a shorted capacitor of wurtzite Al0.67Sc0.33N (0001) between Ti-ended TiN(111) electrodes, 8 cation planes thick, ordered alloy with zigzag chains of the rarer cation, rock-salt TiN strained to fit the film, single domain, with Mg in place of all the outermost cations at its top interface, polarized away from the top interface
functional: LDA on r²SCAN+rVV10 geometries
remark: not checked against measurements; the electrode is strained by up to 5.6%
out-of-plane E-field in the film (negative if depolarizing): 0.4 MV/cm

Ta2AlC in P6_3/mmc, point defect B(i), B pushes one C aside and takes its lattice position, B2H6/H2 atmosphere at 1 bar of each gas, barring compound formation
functional: r2SCAN
remark: not checked against measurements; the lowest interstitial has a host atom off its site, which may take a high barrier to reach; in the undisturbed crystal it would dissolve less, bind to vacancies more strongly and perhaps move faster
log10 of the equilibrium concentration of dissolved B in atoms per host atom at 100 °C: -6.7

amorphous In-Ga-Zn oxide (In:Ga:Zn = 1:3:6), O atom (bonded to 2 Ga and 1 Zn; 2.90 Å from the defect) at an O vacancy holding one H (charge -1; as H on metal; the missing O was bonded to 1 Ga and 3 Zn; nearest metals Zn at 1.5 Å, Ga at 1.7 Å, Zn at 2.0 Å, Zn at 2.3 Å and Ga at 3.4 Å)
functional: LAK on r²SCAN geometries
remark: such values missed their lab check; a learned potential made the glass; metals trap two of the electrons, and in HSE06 such forms are almost never as stable as charge +1
C_Q(¹⁷O): 5.51 MHz

PFO on the (111) surface of platinum
functional: rev-vdW-DF2
net Bader charge of the adsorbate: 0.08 e
ΔΦ_ads at an area of 1.29 nm² per adsorbate: 0.13 eV
upper end of the adsorbate's harmonic vibrational spectrum: 1011 cm-1

bulk GaP (F-43m) in which 3.12% of the gallium sites are occupied by magnesium (impurity density 7.7×10²⁰ cm⁻³), periodic dopants in charge state q = 0, undoped lattice parameters from r2SCAN, w/o SOC
functional: TASK on r²SCAN geometries
remark: not checked against measurements
valence band maximum relative to the Fermi level: 0.211 eV
energy difference between the conduction band edge and the Fermi level (Ec − EF): 2.571 eV

gaseous NbCl5(PMe3), name: pentachloro(trimethylphosphine)niobium
functional: binary-encounter-Bethe (BEB) theory on Hartree-Fock orbitals with an ωB97M-V threshold
remark: not checked against measurements
maximum total EI cross section: 30.3 Å²
electron energy E_max at peak ionization cross section: 72 eV

α-cristobalite SiO2(101) with 4.9 single silanols per nm², band of the O-H stretch of OH bonded to Hf (the 2nd highest in wavenumber of 3 such; one mode per cell) at the reacting site before the step Hf-O-H* + Zr(NMe2)4 → Hf-O-Zr(NMe2)3* + HNMe2 (earlier: HfCl4 binds at O-H and loses Cl as HCl, then H2O replaces the grafted group's Cl with OH, releasing HCl (three times)), 1.6 nm² cell
functional: PBEsol
average length of the bonds undergoing the stretching vibration: 0.969 angstrom

surface reaction SiH4_ad → SiH3_ad + H_ad on Si-terminated TaSi2(10-12) in the presence of 6.5 coadsorbed I per nm², lateral cell area: 1.53 nm²
functional: rev-vdW-DF2
remark: this method missed its lab check on clean surfaces' barriers; the barrier may be far too high, as the path may not begin at the reactant's lowest pose; the surface itself rearranges; the layer rearranges into a higher form than its reference, and a lower one may exist; the search may have missed a lower arrangement of the layer; getting through the layer probably has a higher barrier; it binds differently on the clean surface
transition-state destabilization relative to the clean surface, both energies referenced to the gas (positive = less stable): 1.64 eV

amorphous In-Ga oxide (In:Ga = 3:1), O atom (bonded to 4 In; 2.35 Å from the defect) at an O vacancy (charge +2; the missing O was bonded to 3 In and 1 Ga; nearest metals In at 2.1 Å, In at 2.2 Å, In at 2.6 Å, Ga at 2.6 Å and In at 3.6 Å)
functional: r2SCAN
remark: not checked against measurements; a learned potential made the glass; without the cell's charged background, about 0.2 eV higher per unit of positive charge; with the core hole its sign may differ
O 1s binding energy shift in the initial-state approximation, relative to the O mean in the pristine film: 0.20 eV
initial-state chemical shift of the O 1s XPS binding energy from the same atom's defect-free value: 0.32 eV

clean Ge(100)-p(2×2) buckled-dimer surface after addition of 7.8 F atoms per nm², recoil ejection of F from the surface, individual trajectory of fluorine recoiling perpendicularly outward from the very top of the slab, initial kinetic energy 5.425 eV, 1 F–Ge bond to the surface, 0 K, 1.28 nm² cell
functional: r²SCAN molecular dynamics
height gained by the fluorine atom after 7.7 fs: 0.53 angstrom
height gained by the fluorine atom after 17.56 fs: 1.06 angstrom
height gained by the fluorine atom after 31.03 fs: 1.58 angstrom
height gained by the fluorine atom after 45.42 fs: 2.02 angstrom
height gained by the fluorine atom after 64.99 fs: 2.52 angstrom

Si(111), with one Cl on each top Si atom, then modified (Cl replaced by F: 2.6 per nm²), recoil ejection of F from the surface, kick along the outward normal to the F atom, which has 1 F-Si bond to the surface and lies 0.45 Å below the highest atom, 1.15 nm² cell at 0 K
functional: r²SCAN molecular dynamics
remark: not checked against measurements
estimated kinetic energy remaining in the outward motion of F once free of the surface, given a recoil of 6.708 eV: 0.13 eV
estimated kinetic energy remaining in the outward motion of F once free of the surface, given a recoil of 8.326 eV: 2.06 eV

O(2×2)/Ru(0001) surface with hcp-site O at 1/4 ML coverage, Si atom (in a molecule with no bond to the surface; bonded to O and 3 C) of intact adsorbed SiMe3(OMe), adsorbate coverage of 0.99 per nm²
functional: r²SCAN ΔSCF on r²SCAN+rVV10 geometries
remark: not checked against measurements; the hole is probably overscreened in this small cell
core-level Si 2p3/2 binding-energy shift (relative to Si bonded to O and 3 C in gaseous SiMe3(OMe), after adding the adsorbate-free surface's work function): -0.11 eV
final-state (screening) part of the Si 2p3/2 shift (relative to Si bonded to O and 3 C in gaseous SiMe3(OMe), after adding the adsorbate-free surface's work function): -1.66 eV